| crystal | case | functional | remark | result |
|---|---|---|---|---|
| a-InGaZnO (In:Ga:Zn = 1:3:2) | Ga atom (neighbours O at 1.78, 1.80, 1.88 and 2.01 Å; nearest metal Ga at 2.80 Å; 2.1 Å from the defect) at an O vacancy (charge +1; the missing O was bonded to 3 Ga; nearest metals Ga at 2.1 Å, Ga at 2.5 Å, Ga at 2.6 Å, Zn at 2.7 Å and Ga at 3.5 Å) | DFT-r2SCAN | not checked against measurements; a learned potential made the glass; this method's Ga and In couplings were 30 to 70% too small in two measured radicals; the isotropic part lacks core polarization; this form is never the stable one in HSE06 | isotropic hyperfine parameter for ⁶⁹Ga 105 MHz; smallest-magnitude principal value of the ⁶⁹Ga hyperfine tensor 100 MHz; principal ⁶⁹Ga HFCC (middle in magnitude) 101 MHz; largest-magnitude principal value of the ⁶⁹Ga hyperfine tensor 113 MHz |
| amorphous Ga-Zn oxide (Ga:Zn = 2:1) | metal with the most spin at an O vacancy holding one H (charge 0; with one electron trapped on metals) | DFT-r2SCAN | not checked against measurements; a learned potential made the glass; this method's Ga and In couplings were 30 to 70% too small in two measured radicals; the isotropic part lacks core polarization; such forms are almost never the stable ones; some sites may ionize in a larger cell; some sites aren't minima in HSE06 | ⟨A_iso(⁶⁹Ga)⟩ over 25 sites where that is Ga 2529 MHz; A_iso(⁶⁹Ga), minimum over 25 sites where that is Ga 1029 MHz; maximum ⁶⁹Ga A_iso over 25 sites where that is Ga 4060 MHz; 1σ of the isotropic ⁶⁹Ga HFC over 25 sites where that metal is Ga 891 MHz |
| amorphous ternary oxide containing gallium and zinc in a mole ratio of 1 to 1 | Ga atom (neighbours O at 1.84, 1.85 and 1.89 Å; nearest metal Zn at 2.94 Å; 1.62 Å from the defect) with the most spin in its sphere at an O vacancy with one H 3.2 Å away (charge 0; as H on metal; the missing O was bonded to 2 Ga and 1 Zn; the metals nearest to the vacant site are Ga at 1.6 Å, Zn at 1.7 Å, Zn at 2.6 Å, Ga at 3.1 Å and Ga at 3.2 Å) | DFT-r2SCAN | not checked against measurements; a learned potential made the glass; this method's Ga and In couplings were 30 to 70% too small in two measured radicals; the isotropic part lacks core polarization; this form is never the stable one in HSE06 | isotropic hyperfine parameter for ⁶⁹Ga 1946 MHz; smallest-magnitude principal value of the ⁶⁹Ga hyperfine tensor 1870 MHz; principal ⁶⁹Ga HFCC (middle in magnitude) 1872 MHz; largest-magnitude principal value of the ⁶⁹Ga hyperfine tensor 2097 MHz |
| amorphous ternary oxide containing gallium and zinc in a mole ratio of 1 to 2 | Ga atom (neighbours O at 1.87, 1.89 and 1.90 Å; nearest metal Zn at 2.77 Å; 1.71 Å from the defect) with the most spin in its sphere at an O vacancy holding one H (charge 0; as H on metal; the missing O was bonded to 2 Ga and 1 Zn; nearest metals Ga at 1.7 Å, Ga at 2.0 Å, Zn at 2.1 Å, Zn at 2.5 Å and Zn at 3.4 Å) | LAK on r²SCAN geometries | not checked against measurements; a learned potential made the glass; the isotropic part lacks core polarization; this form is never the stable one in HSE06 | isotropic hyperfine parameter for ⁶⁹Ga 2223 MHz; smallest-magnitude principal value of the ⁶⁹Ga hyperfine tensor 2155 MHz; principal ⁶⁹Ga HFCC (middle in magnitude) 2155 MHz; largest-magnitude principal value of the ⁶⁹Ga hyperfine tensor 2360 MHz |